Simulation summary

crystal	space group	case	theory	remark	result
EuSc2O4	Pnma	-	PBE+U	-	atomic volume 12.8 Å3/atom
silver gallium oxide	P3m1	-	GGA-PBE	doubtful	electronic density of states near the Fermi level (within about 0.2 eV) 0.200 states/eV per atom
ordered Mg0.375Zn0.625O	Pm	sheared by +2.25% between the [001] and [010] axes	PET-OMat-S (machine-learned potential)	-	strain-induced change in total energy 0.900 meV atom⁻¹; tangential stress 1.026 GPa
LuRe6Sn6	P6/mmm	-2.4% equibiaxial strain in (0001)	GGA-PBEsol	-	atomic volume 17.9 Å3/atom
ordered Ge0.8125Si0.1875	Cm	uniaxial strain ε = -1% along [010]	Tersoff (force field)	-	atomic volume 22.0 Å3/atom
Pb3STe2	I4/mmm	I4mm order	optB86b-vdW	doubtful: it includes the strain energy of another functional's geometry	configurational energy (I4/mmm ordering taken as zero) 0.012 meV atom⁻¹
Bi3SbTe6	-	sheet	GGA-PBEsol	-	length of lattice vector a 4.314 Å; length of lattice vector b 7.493 Å; mean NN distance 3.043 Å; thickness between the outermost atoms 7.489 Å
HfMo2N3	P-3m1	-	LDA	doubtful: it includes the strain energy of another functional's geometry	ΔE_f -1.32 eV per atom